- Al2O3 [Cmc21]: GW (G0W0@PBE) calculated band gap 7.09 eV [measured: Al2O3 (phase not stated): band gap = 8.7 eV (approximate value)]